Computed values

[mTASK] Hf₂Sn₂S₅Se₃ (P3m1), Cl_{S} defect (site 4 of 5), 1 in 15: theoretical energy gap between occupied and unoccupied states = 0.000 eV
[DFT-LDA] CaYAl₂Si₂ (C2/m): theoretical Eg = 0.00 eV
[HSEsol] AgCuAl₂Te₄(100) surface (I-42m), 9.1 Å film: theoretical Eg = 1.38 eV
[r2SCAN meta-GGA] Mg₁₀LaPd₂ (P-1), V_{Mg}× defect (10-fold site), 26-atom cell: density of states within about 0.4 eV of the Fermi energy = 0.519 states/eV per atom